Computed values

## rhombohedral Zr$_{6}$CN$_{3}$ (No. 146), substitutional oxygen impurity at the nitrogen site (O$_{\mathrm{N}}$) (site 3 of 3), substitution level 1/9
r²SCAN results
density of states within about 0.4 eV of the Fermi level: 0.486 states/eV per atom

## monoclinic SnPtSe$_{4}$ (No. 10), substitutional indium impurity at the tin site (In$_{\mathrm{Sn}}$), substitution level 1/4
optB88-vdW results
density of states within about 0.4 eV of the Fermi level: 0.278 states/eV per atom

## trigonal NbSnS$_{2}$Se$_{2}$ (No. 156)
optB88-vdW results
density of states within about 0.4 eV of the Fermi level: 0.392 states/eV per atom

## rhombohedral Co$_{3}$NiGeSi$_{3}$ (No. 146), substitutional gallium impurity at the germanium site (Ga$_{\mathrm{Ge}}$), substitution level 1/4
GGA-PBEsol results
density of states within about 0.4 eV of the Fermi level: 0.327 states/eV per atom

## FeB-type titanium monosilicide, neutral carbon in an interstitial position (C$_{\mathrm{i}}$), 32 atoms/cell
LAK results
density of states within about 0.4 eV of the Fermi level: 0.397 states/eV per atom

## RuRhAl2 (P4/mmm), Au substituting for Rh, 25% Au
r²SCAN results
density of states within about 0.4 eV of the Fermi level: 0.196 states/eV per atom

## monoclinic Sr$_{2}$Pd$_{2}$In (No. 15)
GGA-PBEsol results
density of states within about 0.4 eV of the Fermi level: 0.489 states/eV per atom

## TaWS3Se (P3m1), P substituting for S (site 1 of 3), 8.33% P
r2SCAN+D3(BJ) results
density of states within about 0.4 eV of the Fermi level: 0.325 states/eV per atom